DFT results

| compound | case | theory | minimum P–O bond length [Å] | maximum P–O bond length [Å] |
|---|---|---|---|---|
| gaseous triethoxyphosphine (P(OEt)3) | P atom (bonded to 3 O), isolated molecule | r²SCAN+rVV10 | 1.61 | 1.65 |